## clean Cu(100) surface, reaction [C4H9S]* + Ru(EtCp)2 → EtCp* + [C4H9S]Ru(EtCp) (Ru(EtCp)2 = bis(ethylcyclopentadienyl)ruthenium) at a full inhibitor layer of butanethiol (bound by BuSH → C4H9S* + ½ H2; 5.9 per nm²), 1.01 nm² surface unit cell, gas-phase pressure of 10 Pa
transition-state theory on rev-vdW-DF2//r²SCAN+rVV10 results
remark: not checked against measurements; a surface atom is drawn up, over an unknown barrier; an inhibitor lifts off the surface, over an unknown barrier; crowded by its periodic images; from a constrained structure, not a true saddle; with estimated vibrations
log10 of the first-order rate constant for reaction of the adsorbed species, in s⁻¹, at 250 °C: -31.8

## a-HfO₂ with a surface OH coverage of 6.7 per nm², reaction [C2H5O]* + Hf(NEtMe)4 → NEtMe* + [C2H5O]Hf(NEtMe)3 (Hf(NEtMe)4 = tetrakis(ethylmethylamido)hafnium) at a full inhibitor layer of ethanol (bound by EtOH + OH* → C2H5O* + H2O; 5.9 per nm²), less one molecule per cell,, 1.19 nm² surface unit cell, gas-phase pressure of 10 Pa
transition-state theory on ωB97M-V//r²SCAN+rVV10 results
remark: not checked against measurements; one patch of a glass that a learned potential made; the separated products may be too high; with estimated vibrations
Ea,des of the gaseous product at 250 °C (Arrhenius): 0.93 eV
log10 of the desorption rate constant of the gaseous product in s⁻¹ at 250 °C: 10.5

## clean W(110) surface, reaction MoO2Cl2 → MoOCl2* + O* at a full inhibitor layer of ethanol (bound by EtOH → C2H5O* + ½ H2; 6.7 per nm²), less one molecule per cell,, 1.48 nm² surface unit cell, gas-phase pressure of 10 Pa
transition-state theory on optB88-vdW//r²SCAN+rVV10 results
remark: not checked against measurements; from a constrained structure, not a true saddle; the reference layer relaxed to a lower form; the top may be a constrained point on the way into the layer; the top of the way in, as none of the reaction's own was located; with estimated vibrations
log10 of the reactive uptake coefficient at 400 °C: 0.0

## a-SiO₂ with a surface OH coverage of 4.1 per nm², reaction O-H* + RuCpEt(CO)2 → O-Ru(C5H5)(CO)2* + C2H6 (RuCpEt(CO)2 = dicarbonyl(cyclopentadienyl)(ethyl)ruthenium) at a full inhibitor layer of bis(dimethylamino)dimethylsilane (bound by SiMe2(NMe2)2 + H* → SiC4H12N* + C2H7N; 2.1 per nm²), less one molecule per cell,, 1.45 nm² surface unit cell, gas-phase pressure of 10 Pa
transition-state theory on optB88-vdW//r²SCAN+rVV10 results
remark: not checked against measurements; one patch of a glass that a learned potential made; the reference layer relaxed to a lower form; the slab has a lower form; with estimated vibrations
Arrhenius activation energy Ea with the adsorbed state as initial state, T = 250 °C: 1.75 eV
log10 of the first-order rate constant for reaction of the adsorbed species, in s⁻¹, at 250 °C: -4.0
log10 of the back-reaction rate constant in s⁻¹ at 250 °C: -5.1
Ea,des of the gaseous product at 250 °C (Arrhenius): 0.27 eV
log10 of the desorption rate constant of the gaseous product in s⁻¹ at 250 °C: 11.4
log10 of the reactive uptake coefficient at 250 °C: -13.2

## bare TiN(100) surface, tricarbonyl(trimethylenemethane)ruthenium adsorbed on a full inhibitor layer of butylsilane (bound by SiH3(nBu) → SiC4H11* + ½ H2; 5.6 per nm²), 1.78 nm² supercell
rev-vdW-DF2//r²SCAN+rVV10 results
remark: not checked against measurements; its electronic state is in doubt
molecular ΔE_ads (negative for binding): -0.26 eV

## Mo(110), with half a layer of O in threefold hollows (2×1), reaction [C6H6N]* + MoO2Cl2 → Cl* + [C6H6N]MoO2Cl at a full inhibitor layer of aniline (bound by aniline → C6H6N* + ½ H2; 3.9 per nm²), less one molecule per cell,, 1.82 nm² cell
optB88-vdW//r²SCAN+rVV10 results
remark: not checked against measurements; a lower path may exist; the top may be a constrained point on the way into the layer
transition-state energy referenced to the reactants at infinite separation: -0.43 eV

## amorphous MoO3 with 4.1 OH per nm² (a model of molybdenum's native oxide), MoCl5 adsorbed on a full inhibitor layer of pyridine (bound by pyridine → C5H4N* + H*; 2.0 per nm²), less one molecule per cell,, 1.46 nm² cell
optB88-vdW//r²SCAN+rVV10 results
remark: not checked against measurements; its electronic state is in doubt; one patch of a glass that a learned potential made
molecular ΔE_ads (negative for binding): -1.96 eV

## clean Ru(0001) surface, reaction [C4H10Si]* + Ru(tmm)(CO)3 → [C4H10Si]Ru(tmm)(CO)2* + CO (Ru(tmm)(CO)3 = tricarbonyl(trimethylenemethane)ruthenium) at a full inhibitor layer of butylsilane (bound by SiH3(nBu) → SiC4H10* + H2; 6.3 per nm²), less one molecule per cell,, 1.57 nm² surface unit cell, gas-phase pressure of 10 Pa
transition-state theory on r²SCAN+rVV10 results
remark: not checked against measurements; a structure isn't fully relaxed; from a constrained structure, not a true saddle; the reference layer relaxed to a lower form; with estimated vibrations
log10 of the attempt frequency for reaction from the adsorbed state in s⁻¹ at 250 °C: 12.5
log10 of the first-order rate constant for reaction of the adsorbed species, in s⁻¹, at 250 °C: -51.8

## wurtzite ZnO(0001) surface hydroxylated with 5.6 OH/nm² at bridging sites, reaction [C6H6N]* + Hf(NMe2)4 → NMe2* + [C6H6N]Hf(NMe2)3 (Hf(NMe2)4 = tetrakis(dimethylamido)hafnium) at a full inhibitor layer of aniline (bound by aniline + OH* → C6H6N* + H2O; 4.9 per nm²), less one molecule per cell,, 1.44 nm² surface unit cell, gas-phase pressure of 10 Pa
transition-state theory on r²SCAN+rVV10 results
remark: not checked against measurements; a higher saddle may lie on the way; a surface atom is drawn up, over an unknown barrier; no saddle was found; the polar slab has an unscreened field; the products lie above the transition state; with estimated vibrations
log10 of the reactive uptake coefficient at 250 °C: -31.8

## H/Si(110) (1 H on each first-layer Si), reaction Si-H* + Ru(tmm)(CO)3 → Si-Ru(CO)3(tmm·H)* (Ru(tmm)(CO)3 = tricarbonyl(trimethylenemethane)ruthenium), 1.25 nm² supercell
optB88-vdW//r²SCAN+rVV10 results
remark: not checked against measurements
energy of the adsorbed products relative to the separated reactants: 0.10 eV

## amorphous Si₃N₄ with F and NH surface densities of 4.3 and 4.3 nm⁻², respectively, reaction Ru(PhEt)(Et-chd) → Ru(PhEt)* + Et-chd (Ru(PhEt)(Et-chd) = (1-ethyl-1,4-cyclohexadiene)(ethylbenzene)ruthenium), 1.16 nm² surface unit cell, gas-phase pressure of 10 Pa
transition-state theory on HSE06-D3(BJ)//r²SCAN+rVV10 results
remark: not checked against measurements; its edge-sharing tetrahedra may be unusually reactive; one patch of a glass that a learned potential made; the slab has a lower form
log10 of the desorption rate constant of the gaseous product in s⁻¹ at 250 °C: 12.7